We ran r2SCAN with semicore states on an O atom (bonded to 1 In and 3 Zn at 1.92 to 2.36 Å) in a-InGaZnO4 (cooling rate 3 K/ps) (defect-free, quenched sample 1) (remark: such values missed their lab check; a learned potential made the glass) and found that its ¹⁷O NMR quadrupolar coupling parameter C_Q is -2.35 MHz.